{"formula": "Na6MgS4", "sg": "P6_3mc", "case": "self-trapped hole (STH)", "xc": "r2SCAN meta-GGA", "energy gain of the trapped state over the delocalized state [eV]": 0.40, "level energy relative to the VBM (E − E_VBM) [eV]": 1.36, "energy cost of the lattice distortion [eV]": 0.96}
{"formula": "orthorhombic LaInO3", "case": "point defect V_In, in the growth regime where the defect forms most readily", "xc": "r2SCAN with HSE06 band edges", "defect formation energy at mid-gap [eV]": 2.23}
{"formula": "(0001) Sr4Mn3Ge3O15 surface", "sg": "P6_3/m", "case": "terminated by Mn2O4 (out of Mn3O6), with Sr4Ge3O9 beneath", "xc": "r2SCAN meta-GGA", "vacuum work function [eV]": 5.08}
{"formula": "Cu2MgTiS4", "sg": "I-42m", "case": "point defect H_i, in the growth regime where the defect forms most readily", "xc": "r2SCAN with HSE06 band edges", "defect formation energy at mid-gap [eV]": 1.49}
{"formula": "hexagonal La2O3", "case": "diffusion of O-site F via O vacancies, 3+ charge state", "xc": "r2SCAN meta-GGA", "remark": "The guest and the vacancy have formal charges of one sign, so they may repel, and be kept together only by the definition", "migration energy for two-dimensional diffusion in the (0 0 1) plane [eV]": 0.65, "highest saddle-point energy for solute jumps [eV]": 0.50, "three-dimensional diffusion barrier (upper limit) [eV]": 0.74}
{"formula": "BaY2Si2O7F2", "sg": "P-1", "case": "point defect Zr_Y, 2i position, fractional coordinates 0.17, 0.2, 0.62", "xc": "r2SCAN with HSE06 band edges", "zero-phonon energy for hole capture at a centre of charge 0 [eV]": 5.12, "relaxation energy for hole capture in charge state 0 [eV]": 1.23, "average vibrational quantum for hole capture by a center of charge 0 [meV]": 73, "lower-bound Huang-Rhys factor for capture of a hole by the defect with charge 0": 16.7, "classical NMP hole-capture barrier (initial charge state 0) [eV]": 3.10, "PL band maximum ħω_max for radiative capture of a VBM hole in charge state 0 [eV]": 3.89}
{"formula": "cubic spinel ZnIn2S4", "case": "point defect Li_Zn", "xc": "r2SCAN with HSE06 band edges", "(-/3+) charge transition level above the VBM [eV]": 0.52, "(-/3+) charge transition level below the CBM [eV]": 1.84}
{"formula": "(001) BaFeSi4O10 surface", "sg": "P2_12_12", "case": "Ba-terminated, with 2 O beneath, from the bulk band edges", "xc": "HSE06 hybrid DFT", "CBM depth below vacuum [eV]": -0.57}
{"formula": "ZrCo2Si2", "sg": "I4/mmm", "case": "point defect V_Zr[0], Zr-rich growth conditions", "xc": "r2SCAN meta-GGA", "ΔE_f without atomic relaxation [eV]": 4.55, "ΔM_tot [Bohr magnetons]": 0.0}
{"formula": "rutile SnO2", "case": "diffusion of O-site F via O vacancies, 1+ charge state", "xc": "r2SCAN meta-GGA", "remark": "The lowest form has the vacancy as far from the guest as the definition allows, so they may repel, and be kept together only by the definition; In r2SCAN, at the highest saddle, a mostly filled level lies 0.13 eV above the host's conduction edge, so with that method's gap the defect may not hold this charge there", "3D migration barrier [eV]": 2.57, "highest saddle-point energy for solute jumps [eV]": 2.15}
{"formula": "BiInO3", "sg": "Pna21", "case": "(010) surface, ending in O over O and O, from the bulk band edges", "xc": "r2SCAN meta-GGA", "CBM depth below vacuum [eV]": 2.72}
{"formula": "(112) LaNi2B2C surface", "sg": "I4/mmm", "case": "B-terminated, with LaNi2C beneath", "xc": "r2SCAN meta-GGA", "outward relaxation of surface B atoms relative to the slab center [angstrom]": -0.28}
{"formula": "alpha-quartz SiO2", "sg": "P3221", "case": "C on O's site next to Zr on Si's site", "xc": "PBE0", "remark": "C_O–Zr_Si(+2) may not be converged", "complex binding energy (energy cost of separating the pair) for (C_O-Zr_Si)[2+] formed from C_O[2+] + Zr_Si[0] [eV]": 1.20}
{"formula": "B-Ta2O5", "case": "point defect Ce_Ta", "xc": "r2SCAN with HSE06 band edges", "number of unpaired electrons in the +1 charge state": 0.00, "number of unpaired electrons in the -1 charge state": 0.00, "number of unpaired electrons in the -2 charge state": 1}
{"formula": "NixMn1−xTiO3 (x = 0.5)", "sg": "R-3", "case": "disordered solid solution", "xc": "r2SCAN+U", "cell volume per atom [Å^3/atom]": 10.5}
{"formula": "(1-11) In2CrTiF8 surface", "sg": "P-1", "case": "terminated by a half layer of In2F2, with F, F, F, CrTi, F, F, F and In2F2 beneath", "xc": "r2SCAN+U+rVV10", "E_surf [J/m²]": 0.53}